Within r²SCAN, CaBeSi (No. 187) is found to have a formation enthalpy of -0.37 eV atom⁻¹.
Within r2SCAN+rVV10, NaSbSe₂ (No. 15) is found to have a formation enthalpy of -0.75 eV atom⁻¹.
Within PBEsol, LuNi₂Al (No. 225) is found to have a formation enthalpy of -0.53 eV atom⁻¹.
Within HSE06, chalcopyrite BeSnAs2 (I-42d) is found to have a formation enthalpy of -0.25 eV atom⁻¹.